Computed values

| crystal | symmetry | method | signed inversion gap at the G0W0 level (negative when bands are inverted) [eV] | energy margin of the class assignment at the G0W0 level [eV] |
|---|---|---|---|---|
| chalcopyrite MgSnSb₂ | - | G0W0 from HSE06 with spin-orbit coupling | 1.01 | 1.01 |
| rock-salt SnTe | Fm-3m | G0W0 from HSE06 with spin-orbit coupling | 0.01 | 0.01 |